Calculated properties

crystal & space group & case & method & remark & result \\
\hline
Y2ScAs2 & P4/mbm & As_i^0 center, 30-atom simulation cell, with respect to the elemental phases & DFT-PBEsol & - & E_form -1.23 eV \\
LaNb2O6 & C2/m & - & DFT-r2SCAN & - & V/N 14.2 A^3/atom \\
HgSbTeI & Cm & - & DFT-PBEsol & - & V/N 34.3 A^3/atom \\
Co2AgAl(11-20) slab & P-6m2 & 5.3 Å thick layer & DFT-r2SCAN & - & work function 4.23 eV \\
Sr2TeH2 & I4/mmm & Se_Te center, 1 out of 9 & vdW-DF-cx & doubtful: it includes the strain energy of another functional's geometry & energy of substitution -0.39 eV \\
Hf2MoPtSi2 & Pmn2_1 & - & DFT-r2SCAN & - & density of states within about 0.4 eV of the Fermi energy 0.513 states/eV per atom \\
CeCrS3(010) slab & Pnma & 3.7 Å thick layer & MS0 & - & calculated energy band gap 0.00 eV \\
HfTiNiSi2 & Pmc2_1 & - & SCAN & doubtful: it includes the strain energy of another functional's geometry & alloy formation enthalpy from the P4/mbm parent compounds Ti2NiSi2 and Hf2NiSi2 3.081 meV atom⁻¹ \\
HfZrBi & I4mm & - & MACE-MPA-0 (machine-learned potential) & - & E_f -0.21 eV per atom \\
FeGe2 & I4/mcm & Co substituting for Fe, 1 in 8 & DFT-r2SCAN & - & cell length a 5.919 Å; unit-cell parameter c 4.907 Å; average bond length at the dopant site (10 nearest neighbors) 2.538 Å; ΔV_atom/V_atom -0.192 % \\
Mg3CdO4 & Cmmm & N substituting for O (next to 1 Cd and 5 Mg), 1 in 16 & DFT-r2SCAN & - & net magnetic moment of the simulation cell (spin only) 1 μ_B; highest spin moment of any atom 0.573 μ_B \\
ScPt9Sn2 & P4/mmm & Ge substituting for Sn, 1 in 4 & r2SCAN+SOC & doubtful: it includes the strain energy of another functional's geometry & energy of substitution 0.66 eV \\
VCuGa2 & P4/mmm & neutral V-on-Cu antisite, 32-atom cell, from the pure elements & PET-OMat-S (machine-learned potential) & - & E_form 0.63 eV \\
SrCaPtAu & F-43m & - & DFT (LDA) & - & calculated energy band gap 0.00 eV \\
LaHfAu2Ga2 & Amm2 & - & DFT-r2SCAN & - & cell length a 7.283 Å; length of lattice vector b 4.455 Å; unit-cell parameter c 7.717 Å \\
Co4Pt4Ni & I4/mmm & - & DFT-PBEsol & - & density of states within about 0.2 eV of the Fermi energy 0.964 states/eV per atom; spin polarisation near the Fermi level -40.48 %; GH 105.0 GPa; E_VRH 276.6 GPa; elastic constant C11 414.3 GPa; elastic constant C12 145.9 GPa \\